With DFT-r2SCAN, we obtain for the Zn₃Zr₂ (1 0 0) surface (Fdd2) (4.6 Å slab) a DOS within ~0.2 eV of EF of 0.854 states/eV per atom.
With r²SCAN+SOC, we obtain for the AlAgZr (101̄0) surface (P6̄2m) (17.6 Å slab) a DOS within ~0.2 eV of EF of 0.656 states/eV per atom.
Calculations on the Al₃Nb₅ (1 0 1) surface (I4/mcm) (11.3 Å slab) with r²SCAN+D3(BJ)-ATM yield a DOS within ~0.2 eV of EF of 0.822 states/eV per atom.
Calculations on the (0001) surface of Co (P6/mmm) (3.2 Å film) with DFT-PBEsol yield a DOS within ~0.2 eV of EF of 1.685 states/eV per atom, a spin polarization near EF of -75.07 % and a largest local magnetic moment (spin contribution) of 1.997 μ_B.
With DFT-PBEsol, we obtain for the Zn₄CuAu₂ (0001) surface (R3̄m) (6.8 Å slab) (remark: doubtful) a DOS within ~0.2 eV of EF of 0.285 states/eV per atom.
Calculations on the Bi₃Au₂ (0001) surface (P6₃/mmc) (6.7 Å slab) with DFT (LDA) (remark: doubtful) yield a DOS within ~0.2 eV of EF of 0.815 states/eV per atom.
With HSE12, we obtain for the NbTa₂VC₄ (112̄0) surface (R3̄m) (6.2 Å slab) a DOS within ~0.2 eV of EF of 0.287 states/eV per atom.
With r²SCAN+SOC, we obtain for the ordered Mg₀.₅Zn₀.₅Ag (1 1 0) surface (Fm3̄m) (11.3 Å slab) a DOS within ~0.2 eV of EF of 0.363 states/eV per atom.
Calculations on the ZrHfCN (1 0 0) surface (I4̄m2) (11.5 Å slab) with DFT-r2SCAN (remark: doubtful) yield a DOS within ~0.2 eV of EF of 0.186 states/eV per atom.
Calculations on the Zn₂Ni₂Ge (101̄0) surface (P3̄m1) (6.8 Å slab) with DFT-HSE06 yield a DOS within ~0.2 eV of EF of 0.371 states/eV per atom.
With DFT-r2SCAN, we obtain for the Ni₅Pd₄ (1 1 0) surface (I4/mmm) (11.0 Å slab) a DOS within ~0.2 eV of EF of 0.964 states/eV per atom, a spin polarization near EF of -74.09 % and a largest local magnetic moment (spin contribution) of 0.988 μ_B.
With vdW-DF-cx, we obtain for MnNb₂Ta₂ (I4/mmm) a DOS within ~0.2 eV of EF of 0.811 states/eV per atom.
With DFT-r2SCAN, we obtain for the Sc₃Te₂Se₂ (0 0 1) surface (C2/m) (13.6 Å slab) a DOS within ~0.2 eV of EF of 0.360 states/eV per atom.
With vdW-DF-cx, we obtain for a (110) film of MgZrNi2 (about 9 Å thick, with Zn for the outermost Mg) a DOS within ~0.2 eV of EF of 0.710 states/eV per atom.
Calculations on the AlTi₄SiN₂ (112̄0) surface (P6̄m2) (7.4 Å slab) with DFT (LDA) yield a DOS within ~0.2 eV of EF of 0.641 states/eV per atom.
With DFT-PBEsol, we obtain for the AgTi₂Zr₃ (1 1 0) surface (P4/mmm) (10.8 Å slab) a DOS within ~0.2 eV of EF of 1.429 states/eV per atom.
Calculations on the GaTi₂Ge₃ (1 1 0) surface (Amm2) (7.7 Å slab) with DFT-HSE06 yield a DOS within ~0.2 eV of EF of 0.355 states/eV per atom.
With DFT-r2SCAN, we obtain for the SnInSb (112̄0) surface (P3m1) (8.6 Å slab) (remark: doubtful) a DOS within ~0.2 eV of EF of 0.265 states/eV per atom.
Calculations on a (10-10) film of SrLa2Cu6 (about 13 Å thick ({11-20} on the underlying hexagonal axes), with Ni for the outermost Cu) with DFT-PBEsol yield a DOS within ~0.2 eV of EF of 0.460 states/eV per atom.
Calculations on the CrV₁₁ (0 1 0) surface (Cmmm) (12.5 Å slab) with DFT-HSE06 yield a DOS within ~0.2 eV of EF of 1.138 states/eV per atom.
Calculations on a thin film exposing the (0001) face of Ga₂Mn₂Si (around 10 Å in thickness, indices relative to the ordered structure's axes, outermost Ga exchanged for In) with SOGGA yield a DOS within ~0.2 eV of EF of 0.740 states/eV per atom, a spin polarization near EF of 29.21 % and a largest local magnetic moment (spin contribution) of 1.968 μ_B.
Calculations on the (11-20) surface of ZrNb3Al2C2 (P3m1) (7.8 Å film) with TM yield a DOS within ~0.2 eV of EF of 0.595 states/eV per atom.
Calculations on a (100) film of PdZrAs2 (about 8 Å thick (on the ordered crystal's own axes)) with WC yield a DOS within ~0.2 eV of EF of 0.673 states/eV per atom.
Calculations on Ta2Ru3Al (P4/mmm) with AM05 yield a DOS within ~0.2 eV of EF of 0.800 states/eV per atom.